{"formula": "β-silicon nitride", "case": "Ti_Si–V_N center, charge -3, spin 1, on the N site with 3 Si at a mean 1.74 Å, about Cs symmetry, nucleus: Si with 4 N at 1.67 to 1.77 Å, 2.95 Å from the atom with the most spin, mean of 2 alike", "xc": "PBEsol on HSE06 geometries", "remark": "the ground state is unsure; the isotropic part lacks core polarization", "isotropic part of the ²⁹Si hyperfine tensor [MHz]": -11.5, "²⁹Si dipolar hyperfine coupling T (A∥ = a_iso + 2T) [MHz]": 0.67}